- orthorhombic intermetallic MnPt5 (space group Cmmm, orthorhombic): DFT (r2SCAN) energy lowering from the most stable collinear to a non-collinear spin structure 0.0 meV per magnetic atom, frozen-geometry noncollinear (NCL) energy gain 0.0 meV per magnetic atom, noncoplanar energy gain ΔE vs. the lowest collinear or coplanar spin arrangement 0.0 meV per magnetic atom, energy gain of the lowest magnetic state found (collinear or noncollinear) over the trial's own order 10.3 meV per magnetic atom, net magnetization per magnetic atom after relaxation of the spin directions 0.00 μB, magnetisation μ₀M with spins free to rotate 0.00 T
- tetragonal zirconium manganese antimonide Zr5MnSb2 (space group I4/mcm, tetragonal): DFT (r2SCAN) energy lowering from the most stable collinear to a non-collinear spin structure 0.0 meV per magnetic atom, frozen-geometry noncollinear (NCL) energy gain 0.0 meV per magnetic atom, noncoplanar energy gain ΔE vs. the lowest collinear or coplanar spin arrangement 0.0 meV per magnetic atom, energy gain of the lowest magnetic state found (collinear or noncollinear) over the trial's own order 0.0 meV per magnetic atom, net magnetization per magnetic atom after relaxation of the spin directions 0.00 μB, magnetisation μ₀M with spins free to rotate 0.00 T
- B20 MnGe: DFT (r2SCAN) energy lowering from the most stable collinear to a non-collinear spin structure 0.0 meV per magnetic atom, frozen-geometry noncollinear (NCL) energy gain 0.0 meV per magnetic atom, noncoplanar energy gain ΔE vs. the lowest collinear or coplanar spin arrangement 0.0 meV per magnetic atom, energy gain of the lowest magnetic state found (collinear or noncollinear) over the trial's own order 0.0 meV per magnetic atom, net magnetization per magnetic atom after relaxation of the spin directions 0.00 μB, magnetisation μ₀M with spins free to rotate 0.00 T
- hexagonal intermetallic Mn3Ir (space group P6_3/mmc, hexagonal): DFT (r2SCAN) energy lowering from the most stable collinear to a non-collinear spin structure 49.1 meV per magnetic atom, frozen-geometry noncollinear (NCL) energy gain 49.8 meV per magnetic atom, noncoplanar energy gain ΔE vs. the lowest collinear or coplanar spin arrangement 0.0 meV per magnetic atom, energy gain of the lowest magnetic state found (collinear or noncollinear) over the trial's own order 56.7 meV per magnetic atom, angle between moments on the nearest non-collinearly aligned neighbours 120 deg, net magnetization per magnetic atom after relaxation of the spin directions 0.00 μB
- orthorhombic barium chromium oxide BaCr2O4 (space group Pmmn, orthorhombic): DFT (r2SCAN) energy lowering from the most stable collinear to a non-collinear spin structure 0.0 meV per magnetic atom, frozen-geometry noncollinear (NCL) energy gain 3.1 meV per magnetic atom, noncoplanar energy gain ΔE vs. the lowest collinear or coplanar spin arrangement 0.0 meV per magnetic atom, energy gain of the lowest magnetic state found (collinear or noncollinear) over the trial's own order 0.0 meV per magnetic atom, net magnetization per magnetic atom after relaxation of the spin directions 0.00 μB, magnetisation μ₀M with spins free to rotate 0.00 T
- spinel MnSc2Se4: DFT (r2SCAN) energy lowering from the most stable collinear to a non-collinear spin structure 0.0 meV per magnetic atom, frozen-geometry noncollinear (NCL) energy gain 0.0 meV per magnetic atom, noncoplanar energy gain ΔE vs. the lowest collinear or coplanar spin arrangement 0.0 meV per magnetic atom, energy gain of the lowest magnetic state found (collinear or noncollinear) over the trial's own order 0.0 meV per magnetic atom, net magnetization per magnetic atom after relaxation of the spin directions 0.00 μB, magnetisation μ₀M with spins free to rotate 0.00 T